Computed values

V2FePt3(010) surface in No. 65, film 5.7 angstroms in thickness by r²SCAN (remark: not the ground state) -> mean distance to the closest neighbouring atom 2.706 Å, distance between the top and bottom atomic planes of the slab 3.906 Å, shortest interatomic distance 2.705 Å
CsI4(001) surface in No. 14, film 5.1 angstroms in thickness by r²SCAN -> mean distance to the closest neighbouring atom 3.091 Å, distance between the top and bottom atomic planes of the slab 4.798 Å, shortest interatomic distance 2.819 Å
SnBiSbTe4 in No. 10, sheet, 1L nanosheet by r2SCAN+rVV10 -> mean distance to the closest neighbouring atom 3.051 Å, geometric thickness (center to center of the outermost atoms) 11.19 Å, lattice parameter along the a axis 4.357 Å, unit-cell edge length b 7.557 Å
YIr2GaSi(100) surface in No. 129, film 4.1 angstroms in thickness by r²SCAN -> mean distance to the closest neighbouring atom 2.473 Å, distance between the top and bottom atomic planes of the slab 2.397 Å, shortest interatomic distance 2.323 Å
FeCo8(100) surface in No. 139, film 7.4 angstroms in thickness by PBEsol -> mean distance to the closest neighbouring atom 2.359 Å, distance between the top and bottom atomic planes of the slab 5.926 Å, shortest interatomic distance 2.328 Å
CaCu9Cd2(100) surface in No. 127, film 12.4 angstroms in thickness by r²SCAN -> mean distance to the closest neighbouring atom 2.534 Å, distance between the top and bottom atomic planes of the slab 11.10 Å, shortest interatomic distance 2.391 Å
barium cobaltate(100) surface in No. 63, film 5.7 angstroms in thickness by r²SCAN -> mean distance to the closest neighbouring atom 1.971 Å, distance between the top and bottom atomic planes of the slab 4.643 Å, shortest interatomic distance 1.810 Å
AgBiSTe(100) surface in No. 129, film 9.4 angstroms in thickness by r²SCAN -> mean distance to the closest neighbouring atom 2.655 Å, distance between the top and bottom atomic planes of the slab 8.233 Å, shortest interatomic distance 2.523 Å